Simulation summary

Calculations on the reaction [C2H5S]* + HfCl4 → Cl* + [C2H5S]HfCl3* at a full inhibitor layer of diethyl sulfide (bound by Et2S → C2H5S* + C2H5*; 2.7 per nm²) on clean (110) surface of tungsten (1.48 nm² supercell, gas pressure 10 Pa) with transition-state theory on r2SCAN+rVV10 (remark: not checked against measurements; from a constrained structure, not a true saddle; the top may be a constrained point on the way into the layer; with estimated vibrations) yield a log10 of the rate constant of the reaction from the adsorbed state in s⁻¹ (250 °C) of 10.6. With transition-state theory on optB88-vdW//r2SCAN+rVV10, we obtain for the reaction O-[C3H9Si]* + HfCl4 → O-HfCl3* + [C3H9Si]Cl at a full inhibitor layer of (dimethylamino)trimethylsilane (bound by SiMe3(NMe2) → SiC3H9* + C2H6N*; 0.7 per nm²) on SiO2 (amorphous, dried, strained exposed Si, 1.4 free OH/nm²) (1.45 nm² supercell, gas pressure 10 Pa) (remark: not checked against measurements; one patch of a glass that a learned potential made; the slab has a lower form; with estimated vibrations) a log10 of the rate constant of the reaction from the adsorbed state in s⁻¹ (250 °C) of -8.3. With transition-state theory on optB88-vdW//r2SCAN+rVV10, we obtain for the reaction O-H* + MoCl5 → O-MoCl4* + HCl at a full inhibitor layer of acetic acid (bound by AcOH + OH* → C2H3O2* + H2O; 3.4 per nm²), less one molecule per cell, on a-WO3 with 4.1 OH/nm² (W native oxide model) (1.46 nm² supercell, gas pressure 10 Pa) (remark: not checked against measurements; an unconfirmed saddle; may be too low, as electrons probably enter the slab's coarsely sampled conduction band; one patch of a glass that a learned potential made; with estimated vibrations) a log10 of the rate constant of the reaction from the adsorbed state in s⁻¹ (400 °C) of 3.0. Calculations on the reaction Hf(NMe2)4 → Hf(NMe2)3* + NMe2* (Hf(NMe2)4 = tetrakis(dimethylamido)hafnium) at a full inhibitor layer of ethanol (bound by EtOH → C2H5O* + H*; 5.1 per nm²), less one molecule per cell, on bare C54-TiSi2(001) (1.57 nm² cell, gas at 10 Pa) with transition-state theory on rev-vdW-DF2//r2SCAN+rVV10 (remark: not checked against measurements; a lower path may exist; from a constrained structure, not a true saddle; the slab has a lower form; with estimated vibrations) yield a log10 of the rate constant of the reaction from the adsorbed state in s⁻¹ (250 °C) of -5.6.